With PET-OMat-S (machine-learned potential), we obtain for tetragonal Cs2 Ni1 O2 (I4/mmm) a volume per atom of 27.2 Å³ per atom.
Calculations on monoclinic O2 Ru2 S4 Sr1 (C2) ((001) in-plane biaxial strain of +2%) with MS1 yield an average DOS within approximately ±0.2 eV of the Fermi level of 0.447 states/eV per atom.